crystal, symmetry, system, functional, result
VHfO4, No. 7, (001) in-plane biaxial strain of -1%, r²SCAN, longest distance from O to its first shell of neighbours 2.268 Å; strain normal to the (001) plane 0.894 %
NbTaO5, No. 31, -, GGA-PBE, longest distance from O to its first shell of neighbours 2.250 Å
NbLaBa2O6, No. 12, (001) in-plane biaxial strain of -3%, GGA-PBEsol, longest distance from O to its first shell of neighbours 1.996 Å; strain normal to the (001) plane 3.193 %
ZrHfBaCaO6, No. 6, +3% strain applied along the [100] axis, r²SCAN, longest distance from O to its first shell of neighbours 2.278 Å; mean transverse strain -0.605 %
Ag2ZnO2, P21/c, -2% biaxial strain in the (100) plane, GGA-PBE, longest distance from O to its first shell of neighbours 2.266 Å; strain normal to the (100) plane 3.436 %
SnSiO4, No. 20, (001) in-plane biaxial strain of +1%, GGA-PBEsol, longest distance from O to its first shell of neighbours 1.645 Å; strain normal to the (001) plane -0.308 %
HfTiO4, P21/m, at 3 GPa, GGA-PBE, longest distance from O to its first shell of neighbours 2.297 Å; change in volume -2.027 %
SnSi3O8, No. 5, pressure: 10 GPa, GGA-PBE, longest distance from O to its first shell of neighbours 1.644 Å; change in volume -28.60 %
CoMgGeO4, No. 74, (010) in-plane biaxial strain of +1%, GGA-PBEsol, longest distance from O to its first shell of neighbours 2.099 Å; strain normal to the (010) plane -0.882 %
VTi2HfO8, No. 6, +1.6% strain applied along the [100] axis, r²SCAN, longest distance from O to its first shell of neighbours 2.112 Å; mean transverse strain -0.555 %
α-magnesium sulfate, -, +2.4% strain applied along the [010] axis, GGA-PBEsol, longest distance from O to its first shell of neighbours 1.508 Å; mean transverse strain -0.416 %
Ru2LaNaO6, No. 38, -, GGA-PBE, longest distance from O to its first shell of neighbours 2.072 Å
Pb3HfTi2O9, Cmmm, at 12 GPa, r²SCAN, longest distance from O to its first shell of neighbours 2.040 Å; change in volume -5.777 %
SnGeO4, Cmmm, -2% biaxial strain in the (001) plane, GGA-PBE, longest distance from O to its first shell of neighbours 2.061 Å; strain normal to the (001) plane 1.464 %
CuSrBaO3, No. 44, -, GGA-PBEsol, longest distance from O to its first shell of neighbours 2.016 Å
Hf3SiO8, No. 10, pressure: 4 GPa, GGA-PBEsol, longest distance from O to its first shell of neighbours 2.088 Å; change in volume -1.639 %